{"formula": "orthorhombic ordered Hf₀.₅Ti₀.₅Te₂", "sg": "Imma, No. 74", "xc": "PBEsol", "DOS within ~0.4 eV of EF [states/eV per atom]": 0.424, "GH [GPa]": 17.74, "Young's modulus E in the Hill approximation [GPa]": 46.15, "Poisson's ratio (Voigt–Reuss–Hill average)": 0.300, "longitudinal acoustic velocity (polycrystalline average) [km s⁻¹]": 2.920, "polycrystalline transverse sound velocity [km s⁻¹]": 1.559}
{"formula": "hexagonal ordered In₀.₇₅Ga₀.₂₅Se", "sg": "P6̄m2, No. 187", "case": "S_Se center (site 1 of 4), 1 out of 24", "xc": "rVV10", "substitution energy E_sub [eV]": -0.19}
{"formula": "tetragonal Cr₄Ga", "sg": "I4/m, No. 87", "xc": "BLYP", "remark": "doubtful: the average over energy may be far from the value at the Fermi level itself, and can even change the other way", "DOS within ~0.4 eV of EF [states/eV per atom]": 0.734}
{"formula": "trigonal SrCuTeO₆", "sg": "P312, No. 149", "case": "neutral Oᵢ center, pure-element reservoirs, 27-atom supercell", "xc": "HSE06", "remark": "doubtful: it includes the strain energy of another functional's geometry", "formation energy [eV]": -0.28}
{"formula": "tetragonal Co₂NiB", "sg": "I4̄, No. 82", "case": "(110) surface, film thickness 11.8 Å", "xc": "PBEsol", "remark": "doubtful: the cells may differ in a second way, such as a distortion that only some of them made, so their differences needn't come from the stated change", "E_vac − EF [eV]": 5.12}
{"formula": "tetragonal LaYAuZn", "sg": "P4mm, No. 99", "case": "(110) surface, film thickness 7.7 Å", "xc": "vdW-DF-C09", "computed E_gap [eV]": 0.00}
{"formula": "Hf3NbCN2", "sg": "I4mm", "case": "(100) surface, 6.7 Å film", "xc": "r2SCAN", "E_surf [J/m^2]": 1.70}
{"formula": "Y2RhAl8", "sg": "P4/mmm", "xc": "HSE06", "DOS within ~0.4 eV of EF [states/eV per atom]": 0.260, "GH [GPa]": 72.56, "Young's modulus E in the Hill approximation [GPa]": 172.4, "elastic stiffness constant C11 [GPa]": 197.3, "elastic stiffness constant C12 [GPa]": 36.92, "elastic stiffness constant C13 [GPa]": 41.17}